Calculated properties

rigid-ion Morse (force field) predicts that BaSrZr2O6 (space group R3m) (remark: doubtful) has a modulus of rigidity (Hill average) of 102.8 GPa, an isotropic Young's modulus in the Voigt–Reuss–Hill (VRH) scheme of 259.3 GPa, a Poisson's ratio (Hill) of 0.261, a polycrystalline longitudinal elastic wave velocity vl of 7.449 km s⁻¹, an isotropic aggregate VS of 4.235 km s⁻¹ and a Debye temperature derived from elastic moduli of 573.7 K.

r²SCAN+D4 predicts that C4F12O5Sb2 (space group C2/c) (at 4 GPa) has a calculated direct band gap of 4.877 eV.

MACE-MPA-0 (machine-learned potential) gives Y4Sb3S (space group Pmm2) an average volume per atom of 29.0 Å3/atom.

DFT-PBEsol gives Pb6S2SeTe3 (space group Pmmm) (+1.5% biaxial strain in the (001) plane, other dimensions held) a calculated band gap of 0.00 eV.

DFT (LDA) gives ZrSeTe (space group C2/m) an electronic density of states near the Fermi level (within about 0.2 eV) of 0.162 states/eV per atom.

DFT-r2SCAN gives Ni7AgIn4 (space group Imm2) (at 10 GPa) a lattice parameter a of 4.253 Å, a lattice parameter b of 10.33 Å, a c lattice constant of 7.380 Å, a density ρ of 10.02 g/cm³, a mean nearest-neighbor separation of 2.466 Å and a shortest center-to-vertex distance in the Ni coordination polyhedron of 2.370 Å.

revTPSS predicts that Ti3TaC3 (space group Cmcm) (remark: doubtful: it includes the strain energy of another functional's geometry) has a formation energy of -0.86 eV per atom.

r²SCAN+rVV10 gives FeC4O4 (space group Ibam) a lattice parameter a of 6.614 Å, a lattice parameter b of 13.61 Å, a c lattice constant of 5.425 Å, a density ρ of 2.284 g/cm³ and a mean nearest-neighbor separation of 1.223 Å.